HSE06 hybrid DFT gives a (001)-oriented surface of RbNaZnS2 [C2/c] (10.6 Å slab) a calculated lowest direct bandgap of 3.154 eV.
optB88-vdW predicts that a neutral lanthanum antisite on the gold site (next to 3 Au) in La2Au3Cu [Pmm2] (vs. pure elements, 24 atoms/cell) (remark: doubtful: it includes the strain energy of another functional's geometry) has a defect formation enthalpy ΔH_f of 1.92 eV.
DFT-LDA gives AlB2 [P6/mmm] an electronic DOS in a window of about ±0.4 eV centered on the Fermi energy of 0.125 states/eV per atom.
MS-PBEl gives a (100) film of MnAl (about 8 Å thick (on the ordered crystal's own axes)) a magnetization M of 1.33 μB per atom.
TASK gives a nanosheet of NiO2 [R-3m] (3-layer) a valence band maximum below the vacuum level of 8.48 eV.
HSE06 hybrid DFT predicts that lutetium substituting for calcium in CaCdC2O6 [R-3] (1 out of 4) (remark: doubtful: it includes the strain energy of another functional's geometry) has a substitutional energy of 1.30 eV.
r2SCAN meta-GGA gives PtAu5Ag4 [P4/mmm] an a of 2.868 Å, a c-axis length of 20.84 Å, a theoretical density of 15.61 g cm⁻³, an average distance from each atom to its closest neighbor of 2.864 Å and a closest atom–atom distance of 2.854 Å.
r2SCAN+rVV10 predicts that the (100) surface of TaNi4Ga [C2/m] (6.4 Å film) has an E_vac − E_F of 4.86 eV.
DFT (PBEsol) predicts that SrMgPdGe2 [I-4m2] has a mean atomic volume of 20.3 Å^3/atom.
r2SCAN+SOC predicts that a neutral Sb-on-Se antisite (site 2 of 2) in In4SbSe3 [I4/mmm] (32-atom cell) has an electronic DOS in a window of about ±0.4 eV centered on the Fermi energy of 0.302 states/eV per atom.
r2SCAN meta-GGA predicts that CsRbHg3Sn2S8 [P1] has a theoretical density of 4.856 g cm⁻³, an average distance from each atom to its closest neighbor of 2.549 Å, an a of 6.830 Å, a lattice parameter b of 8.012 Å, a c-axis length of 9.285 Å and an average nearest-neighbor distance around Cs (CN = 9) of 3.808 Å.
PET-OMAD-S (machine-learned potential) predicts that the (100) surface of In3P2As [C2] (6.3 Å film) has a surface energy γ of 0.65 J/m^2.